formula; space group; functional; shortest B–O bond length [Å]; shortest Gd–O bond length [Å]; shortest Rb–O bond length [Å]
Rb3Gd(BO3)2; P-3m1, No. 164; DFT-r2SCAN; 1.39; 2.32; 2.87